Calculated properties

We ran r2SCAN meta-GGA on the (11-21) surface of Ta6CN2 (P-31m) and found that its surface energy is 2.7 J/m2.

When the (0 1 0) facet of Ga1 Mo1 N1 O5 Sr2 (No. 9) is calculated with r2SCAN meta-GGA, the surface energy is 0.5 J/m2.

When the (1 0 0) facet of Ru15 Te1 Ti16 (No. 225) is calculated with r2SCAN meta-GGA, the surface energy is 2.5 J/m2.

When the (112) surface of CdSnO3 (Pnma) is calculated with r2SCAN meta-GGA, the surface energy is 1.4 J/m2.

We ran r2SCAN meta-GGA on the (102) surface of Li6MgTe4 (P-4m2) and found that its surface energy is 0.3 J/m2.

When the (0 0 1) facet of Ir1 Ru2 W1 (No. 63) is calculated with r2SCAN meta-GGA, the surface energy is 2.9 J/m2.

When the (1 1 1) facet of Bi1 Pb1 Pt1 (No. 216) is calculated with r2SCAN+rVV10, the surface energy is 0.7 J/m2.

When the (10-14) facet of N3 Ta1 Th1 (No. 161) is calculated with r2SCAN meta-GGA (remark: may be polar), the surface energy is 1.9 J/m2.

We ran r2SCAN meta-GGA on the (1 0 -1) facet of Ir1 Mg1 O4 (No. 14) and found that its surface energy is 1.3 J/m2.

We ran r2SCAN meta-GGA on the (1 3 0) facet of Ca1 O4 Ti2 (No. 63) and found that its surface energy is 1.0 J/m2.

When the (0001) facet of P3 Ti2 (No. 166) is calculated with r2SCAN meta-GGA, the surface energy is 1.1 J/m2.

We ran r2SCAN meta-GGA on the (10-10) facet of Bi18 C1 In5 Zr30 (No. 162) and found that its surface energy is 0.9 J/m2.

When the (02-21) facet of Co1 Mn1 Te2 (No. 164) is calculated with r2SCAN meta-GGA, the surface energy is 0.5 J/m2.

When the (1 0 0) facet of gamma′-trinickel aluminide is calculated with r2SCAN meta-GGA, the surface energy is 2.5 J/m2.

When the (11-20) facet of Ga1 Ir3 (No. 194) is calculated with r2SCAN meta-GGA, the surface energy is 1.9 J/m2.

When the (1 0 0) facet of Ag1 In1 S4 Si1 (No. 82) is calculated with r2SCAN meta-GGA, the surface energy is 0.4 J/m2.